| compound | symmetry | case | functional | remark | result |
|---|---|---|---|---|---|
| w-AlN | - | Al-site Ge paired with Al-site Li, most favourable atomic arrangement for each defect charge | DD-r²SCAN | not checked against measurements | lowest eigenvalue of the elastic dipole tensor in charge state 0 (positive for lattice expansion) 2.5 eV; intermediate principal elastic dipole component, charge 0 (sign convention: positive = expansive) 6.1 eV; elastic dipole tensor, max. principal value (q = 0, > 0 for expansion) 6.3 eV |
| monoclinic HfO2 | P21/c | S on O's site next to Sc on Hf's site, in its lowest form at each charge | DFT (r2SCAN) | not checked against measurements | minimum principal component of the elastic dipole tensor, charge state +1, Fermi level at the valence band maximum (positive for expansion) 3.1 eV; middle eigenvalue of the elastic dipole tensor, charge state +1, EF at the valence band maximum (positive for lattice expansion) 11.0 eV; elastic dipole tensor, max. principal value (q = +1, EF at VBM, > 0 for expansion) 14.8 eV |
| 4H-SiC | - | C-on-Si antisite paired with C-site Cl, most favourable atomic arrangement for each defect charge | DFT (r2SCAN) | not checked against measurements | minimum principal component of the elastic dipole tensor, charge state +3, Fermi level at the valence band maximum (positive for expansion) -10.1 eV; middle eigenvalue of the elastic dipole tensor, charge state +3, EF at the valence band maximum (positive for lattice expansion) 4.0 eV; elastic dipole tensor, max. principal value (q = +3, EF at VBM, > 0 for expansion) 16.3 eV |
| zinc-blende InP | F-43m | P on In's site next to P on In's site, in its lowest form at each charge | DD-r²SCAN | - | lowest eigenvalue of the elastic dipole tensor in charge state 0 (positive for lattice expansion) -20.4 eV; intermediate principal elastic dipole component, charge 0 (sign convention: positive = expansive) -11.1 eV; elastic dipole tensor, max. principal value (q = 0, > 0 for expansion) -0.8 eV |